Simulation summary

r2SCAN+SOC predicts that $\mathrm{As_{Si}}$ in tetragonal ScHf$_2$Si$_2$ (space group P4/mbm, No. 127) (1 in every 12 substituted) has an electronic density of states near the Fermi level (within about 0.4 eV) of 0.706 states/eV per atom. DFT (LDA) gives a sheet of MnGeSe4 (space group P2/m) (1 layer) an electron work function of 5.74 eV. DFT-r2SCAN predicts that $\mathrm{V_{C}}$[0] in hexagonal Zr$_5$AlC$_2$ (space group P-6m2, No. 187) (32-atom simulation cell) has an avg. 1NN radial relaxation around the defect (+ outward, − inward) of 0.068 angstrom and a displacement d$_{max}$ of the most displaced host atom of 0.070 angstrom. PET-OMAD-S (machine-learned potential) gives $\mathrm{V_{S}}$[0] (site 1 of 3) in hexagonal NbW$_3$S$_6$Se$_2$ (space group P-6m2, No. 187) (relative to the pure elements, supercell of 36 atoms) (remark: doubtful: it includes the strain energy of another functional's geometry) an energy of formation of 3.53 eV. DFT-PBEsol predicts that rhombohedral NaLuO$_2$ (space group R-3m, No. 166) has a cell volume per atom of 13.0 Å3/atom. DFT-r2SCAN gives monoclinic CoRuAg$_3$Cu$_3$ (space group P2/m, No. 10) a magnetic moment of 0.37 μ_B/atom. PET-MAD-S 1.6+D3(BJ) (machine-learned potential) predicts that $\mathrm{S_{i}}$[0] in tetragonal Ga$_2$SSe$_2$ (space group I4$_1$md, No. 109) (relative to the pure elements, supercell of 50 atoms) has an energy of formation of 0.23 eV. DFT-r2SCAN predicts that the (100) face of monoclinic Pt$_2$Pd$_4$In (space group C2/m, No. 12) (slab thickness = 8.6 Å) has an electron work function of 4.85 eV. SCAN predicts that $\mathrm{Al_{Co}}$ in hexagonal CoWP$_2$ (space group P6$_3$/mmc, No. 194) (1 in every 8 substituted) has an electronic density of states near the Fermi level (within about 0.4 eV) of 0.367 states/eV per atom. DFT-r2SCAN gives trigonal Sc$_3$HfC$_2$S$_2$ (space group P3m1, No. 156) an E$_{form}$ of -1.60 eV atom⁻¹. PBEsol+D3(BJ) gives Te substituting for S (site 2 of 2) in 4H-SnS2 (space group P63mc) (1 in 16) (remark: doubtful: it includes the strain energy of another functional's geometry) a substitution energy of 1.13 eV. DFT-PBEsol predicts that the (010) face of monoclinic ordered GaP$_{0.75}$Sb$_{0.25}$ (space group Cm, No. 8) (slab thickness = 4.0 Å) has an ionization energy of 5.35 eV. DFT-r2SCAN predicts that $\mathrm{V_{Ni}}$[0] in trigonal NiCuAl$_3$ (space group P3m1, No. 156) (30-atom simulation cell) has an avg. 1NN radial relaxation around the defect (+ outward, − inward) of -0.010 angstrom and a displacement d$_{max}$ of the most displaced host atom of 0.105 angstrom. HISS gives the (11-20) face of trigonal Co$_2$NiAl$_3$ (space group P3m1, No. 156) (slab thickness = 8.1 Å) a calculated E$_{gap}$ of 0.00 eV. DFT-HSE06 gives the (11-20) face of rhombohedral ordered In$_{0.6}$Al$_{0.4}$P$_{0.8}$Sb$_{0.2}$ (space group R3m, No. 160) (slab thickness = 6.2 Å) an electron affinity (EA) of 4.57 eV. WC gives the (100) face of tetragonal Ti$_5$In$_2$Sb (space group I4/mmm, No. 139) (slab thickness = 4.1 Å) an electron work function of 3.74 eV.